Calculated properties

[r²SCAN+D4] Dy2ScAlTeSe5 (Cm): lowest optical phonon frequency = 64 1/cm, maximum zone-center phonon frequency with LO-TO splitting = 347 1/cm, total bandwidth of hyperbolic dispersion = 195 1/cm, wavenumber of the lowest infrared-active vibration = 70 1/cm